compound; space group; theory; remark; theoretical band gap [eV]; experiment
Pb4Sn3WO13; R3m; HSE06 hybrid DFT; -; 2.3; -
orthorhombic Ag8Ba2Se7; Pmn21; HSE06 hybrid DFT; -; 1.3; -
tetragonal PtNi3Ce2Si4; P-4m2; HSE06 hybrid DFT; -; 0.0; -
TlNpS2Cl; P21/m; HSE06 hybrid DFT; -; 2.2; -
orthorhombic Sr3B2O6; Pnnm; HSE06 hybrid DFT; -; 5.3; -
rhombohedral Pu3CeLi4S8; R-3m; HSE06 hybrid DFT; -; 2.3; -
rhombohedral Pu2BrCl4; R-3m; HSE06 hybrid DFT; -; 0.0; -
PON; Cc; HSE06 hybrid DFT; -; 6.4; -
tetragonal RuScLaSi2; I-4m2; r2SCAN meta-GGA; -; 0.0; -
TlBaNpS4; I4mm; r2SCAN+rVV10; -; 0.7; -
monoclinic Ta2K3AsS11; Cc; HSE06 hybrid DFT; -; 2.8; optical gap 2.21 eV (powder, electronic absorption spectroscopy)
monoclinic AmK2F7; C2/c; r2SCAN meta-GGA; -; 1.2; -
orthorhombic SrBa3Ge2; Ibam; HSE06 hybrid DFT; -; 0.3; -
triclinic C22H28Cl6O2Sn2; P-1; HSE06 hybrid DFT; -; 3.6; -
triclinic Ra2Po3; P-1; HSE06 hybrid DFT; -; 1.1; -
monoclinic PdBF5; C2/c; HSE06 hybrid DFT; -; 3.1; -
KCrO2; R-3m; HSE06 hybrid DFT; -; 4.6; -
Hf2Mn; P-3m1; r2SCAN meta-GGA; -; 0.0; -
triclinic Gd2SiO7C; P-1; HSE06 hybrid DFT; -; 6.8; -
monoclinic ThK3F7; Cm; HSE06 hybrid DFT; -; 8.2; -
monoclinic CuCa2TeO6; P21/c; HSE06 hybrid DFT; -; 3.1; -
cubic PtNi4V; F-43m; r2SCAN meta-GGA; -; 0.0; -
KMnP3O9; R3; HSE06 hybrid DFT; -; 5.3; -
CoPSe; P21/c; HSE06 hybrid DFT; -; 0.9; -
tetragonal Zn2Rh4TiSi; P4/mmm; HSE06 hybrid DFT; -; 0.0; -
orthorhombic CoZr2Hf; Cmcm; r2SCAN meta-GGA; -; 0.0; -
orthorhombic In5Hf2Mg; Pbam; r2SCAN meta-GGA; -; 0.0; -
rhombohedral Ce3TlNa4S8; R-3m; HSE06 hybrid DFT; -; 0.0; -
Ba2SmCu3O7; Pmmm; r2SCAN meta-GGA; 4f levels left out; 0.0; -
K2AgAsBr6; R-3; r2SCAN+rVV10; -; 1.4; -
triclinic Pr5C2Br8; P-1; r2SCAN+rVV10; 4f levels left out; 0.5; -
monoclinic Ac2YCs3O6; C2/m; r2SCAN meta-GGA; -; 2.9; -